Calculated properties

[r²SCAN] GaLaSi (No. 109): interband ε2 (3 eV) = 15, interband ε2 (5 eV) = 9.2
[r²SCAN] Pd2SbSn (No. 187): interband ε2 (3 eV) = 8.5, interband ε2 (5 eV) = 6.1
[r²SCAN] cubic Laves phase Co2Ta: interband ε2 (0.5 eV) = 118, interband ε2 (0.75 eV) = 99, interband ε2 (1 eV) = 58, interband ε2 (1.25 eV) = 48, interband ε2 (1.5 eV) = 35, interband ε2 (2 eV) = 28
[r²SCAN] Ba3Ag2Ga4 (C2/m): interband ε2 (0.5 eV) = 58, interband ε2 (0.75 eV) = 42, interband ε2 (1 eV) = 27, interband ε2 (1.25 eV) = 24, interband ε2 (1.5 eV) = 17, interband ε2 (2 eV) = 9.9
[r2SCAN+rVV10] CsS4Ta2 (No. 58): interband ε2 (3 eV) = 8.3, interband ε2 (5 eV) = 6.2
[r²SCAN] Ca3In3Zn2 (No. 63): interband ε2 (3 eV) = 11, interband ε2 (5 eV) = 4.5
[r²SCAN] AcAg4Ba (No. 191): interband ε2 (0.5 eV) = 43, interband ε2 (0.75 eV) = 35, interband ε2 (1 eV) = 32, interband ε2 (1.25 eV) = 22, interband ε2 (1.5 eV) = 22, interband ε2 (2 eV) = 11
[r²SCAN] HfPt2Au (Pmmn): interband ε2 (3 eV) = 17, interband ε2 (5 eV) = 13
[r²SCAN] AgMgZn2 (No. 119): interband ε2 (3 eV) = 9.0, interband ε2 (5 eV) = 1.7
[r²SCAN] InVZn2 (No. 123): interband ε2 (0.5 eV) = 32, interband ε2 (0.75 eV) = 28, interband ε2 (1 eV) = 26, interband ε2 (1.25 eV) = 24, interband ε2 (1.5 eV) = 25, interband ε2 (2 eV) = 23
[r²SCAN] Ge5Ru3Tb2 (No. 72): interband ε2 (0.5 eV) = 29, interband ε2 (0.75 eV) = 33, interband ε2 (1 eV) = 26, interband ε2 (1.25 eV) = 19, interband ε2 (1.5 eV) = 19, interband ε2 (2 eV) = 15
[r²SCAN] Fe3H22Mg4Yb4 (No. 215): interband ε2 (0.5 eV) = 10, interband ε2 (0.75 eV) = 6.5, interband ε2 (1 eV) = 3.6, interband ε2 (1.25 eV) = 1.8, interband ε2 (1.5 eV) = 1.1, interband ε2 (2 eV) = 1.9